Calculated properties

HSE06@PBE gives a (110)-oriented SnSiC2 surface (I-42d, tetragonal) (10.1 Å film) an ionization energy of 5.6 eV.